ωB97X-D3(BJ) predicts that the reactant complex of the gas-phase reaction HfCp2Cl2 + HOSiH2OSiH2OH → Hf(OSiH2OSiH2OH)CpCl2 + CpH (singlet; path: direct proton transfer from the second OH; second reactant: a molecular model of a pair of neighbouring silanols; surface modeled: silica) has a Mayer bond order for the hydrogen–carbon bond established in the course of the reaction of 0.00, a r_H–O (bond formed during the reaction) of 3.88 angstrom and a Mayer bond order for the hydrogen–oxygen bond established in the course of the reaction of 0.00.